First-principles data

With HSE06 hybrid DFT, we obtain for Mg on Hf's site next to N on O's site in monoclinic HfO2 (P21/c) (charge +2, spin 1/2, on the O site with 3 Hf at a mean 2.08 Å, about C1 symmetry, nucleus: Mg with 4 O at 1.93 to 2.02 Å and 1 N at 2.03 Å, part of the defect, 2.03 Å from the atom with the most spin) a ²⁵Mg quadrupolar coupling constant CQ of 13.8 MHz, an EFG asymmetry (Vxx − Vyy)/Vzz of 0.51, a Voronoi spin population of the atom of 0.024 electrons, an atomic s spin population ρs (PAW sphere) of 0.005 electrons, an integrated p spin density inside the atomic PAW sphere of 0.006 electrons and a d-orbital spin population in the atom's PAW sphere of 0.003 electrons.